Calculated properties

compound; space group; system; functional; remark; result; observed
TiSiC2; P3m1; (11-20) surface, 9.7 Å film; GGA-PBEsol; -; E_vac − E_CBM 3.4 eV; -
tungsten molybdenum nitride (WMo2N3); P-6m2, No. 187; (11-20) surface, 8.5 Å thick; GGA-PBE; doubtful: it includes the strain energy of another functional's geometry; surface energy σ 1.8 J/m2; -
cubic Ag2O; Pn-3m; (111) surface, 8.3 Å film; LAK; doubtful: it includes the strain energy of another functional's geometry; surface energy σ 0.6 J/m2; -
WGeSi; Cm, No. 8; neutral Ge vacancy defect (VGe) (next to 2 Ge, 3 Si and 5 W), relative to the pure elements, supercell of 36 atoms; r²SCAN; -; E_f 1.6 eV; -
tantalum tungsten sulfide (TaWS4); P-6m2, No. 187; Cl dopant on a S site (ClS) (next to 3 Ta), 1/16 substitution; r²SCAN; doubtful: it includes the strain energy of another functional's geometry; substitution energy E_sub -0.8 eV; -
1T-stannic selenide; P-3m1, No. 164; 2D sheet, 1 layer thick; r²SCAN+D3(BJ); -; E_vac − E_CBM 5.2 eV; SnSe2 (P-3m1): electron affinity 5.18 eV (n-type)
anatase hafnium(IV) oxide; I4_1/amd, No. 141; -; PBE0@PBE; -; computed E_gap 7.0 eV; HfO2 (monoclinic, P21/c): band gap 5.7 eV
Hf3SSe5; Cm; sheet, 2 layers; r²SCAN+D3(BJ); -; "mean nearest-neighbor separation 2.622 angstrom; vertical height h between the lowest and highest atoms 9.349 angstrom; avg. interlayer spacing 6.195 angstrom"; -
AuCuIn8; C222; (010) surface, 6.0 Å film; GGA-PBEsol; -; work function Φ 4.0 eV; -
ZrTiCS; R3m, No. 160; -; RPBE; doubtful: it includes the strain energy of another functional's geometry; heat of formation -1.2 eV atom⁻¹; -
TaW2N3; P-6m2; neutral N vacancy (next to 6 W), 24-atom cell, from the pure elements; GGA-PBE; -; E_f -0.5 eV; -
Au-Ag compound Au2Ag; P-3m1, No. 164; -; GGA-PBEsol; -; computed E_gap 0.0 eV; -
InGaAl2N4; I-4; neutral In-on-Ga antisite, 40-atom cell; GGA-PBE; -; "computed width of the largest electronic gap close to EF 2.060 eV; computed HOMO-LUMO energy gap ΔEHL 2.060 eV"; -
SbGaSe2Te; R3m; sheet, 1 layer; PBE+D3(BJ); doubtful; E_vac − E_VBM 4.4 eV; -
ordered Ga0.5Al0.5N; R-3m, No. 166; neutral interstitial N (N(i)), 32-site supercell; GGA-PBEsol; -; "total spin magnetic moment of the cell 0.935 Bohr magnetons; maximum atom-resolved spin moment 0.162 Bohr magnetons"; -
potassium lanthanum tin oxide (KLaSn2O6); P4/mmm, No. 123; -; GGA-PBE; -; volume 14 Å³ per atom; -
ZnSiN2; P3m1; Ag substituting for Zn, 11.1% Ag; GGA-PBEsol; doubtful: the moment doesn't fit the electron count, so bands are partly filled on this k-mesh; "total spin magnetic moment of the cell 0.778 Bohr magnetons; maximum atom-resolved spin moment 0.087 Bohr magnetons"; -
ordered Ge0.5Si0.5O2; Cmmm, No. 65; neutral Ge vacancy defect (VGe), biaxially strained by +1.6% in the (001) plane (tetragonal {001}), cell of 24 atoms, relative to the elemental phases; GGA-PBE; -; E_f 10.0 eV; -
zinc-blende GaSb; F-43m; (110) surface, 11.0 Å film; revPBE; doubtful: it includes the strain energy of another functional's geometry; surface energy σ 0.4 J/m2; -
gallium monoarsenide (GaAs); -; (110) surface, 18.3 Å thick; r²SCAN; -; E_vac − E_CBM 4.2 eV; electron affinity 4.07 eV (single crystal, (110) face, photoelectric threshold minus gap)
titanium orthosilicate (TiSiO4); I4_1md, No. 109; -; GGA-PBE; -; average electron effective mass 1.98 m_0; -
SrPdPt; Imma; -; r²SCAN; -; heat of formation -0.8 eV atom⁻¹; -
sodium tantalum nitride (NaTaN2); R-3m, No. 166; (11-20) surface, 9.3 Å thick; GGA-PBEsol; -; computed direct band gap 1.459 eV; -
ordered AlAs0.75P0.25; P-43m, No. 215; -; LDA; doubtful: it includes the strain energy of another functional's geometry; heat of formation -0.5 eV atom⁻¹; -
Ga4Al2P3Sb2As; Cm, No. 8; -; LDA; -; volume 23 Å³ per atom; -
rutile iridium(IV) oxide; -; Ta dopant on an Ir site (TaIr), 1/8 substitution; GGA-PBE; -; D(E) averaged from about 0.4 eV below to about 0.4 eV above EF 0.403 states/eV per atom; -
tantalum titanium boride (TaTiB2); R-3m, No. 166; (10-10) surface, 3.7 Å thick; GGA-PBE; -; surface energy σ 2.9 J/m2; -
Cu; Fm-3m; (110) surface, 6.3 Å film; GGA-PBEsol; -; "mean nearest-neighbor separation 2.456 angstrom; slab thickness between the outermost nuclei 4.888 angstrom; minimum atomic pair distance r_min 2.444 angstrom"; -
Li4RhH4; I4/m; -; GGA-PBEsol; -; heat of formation -0.5 eV atom⁻¹; -
MgSiTe3; R3m; sheet, 3 layers; rVV10; -; D(E) averaged from about 0.2 eV below to about 0.2 eV above EF 0.483 states/eV per atom; -
CuPt-ordered InAs0.5Sb0.5; -; -; PBEsol+D3(BJ); -; D(E) averaged from about 0.2 eV below to about 0.2 eV above EF 0.042 states/eV per atom; -
sodium magnesium zinc arsenide (Na2MgZnAs2); P-4m2, No. 115; neutral interstitial H atom (H(i)), -2% biaxial (001) strain, 24-atom supercell, elemental reference states; PET-OMat-S (machine-learned potential); -; E_f 1.1 eV; -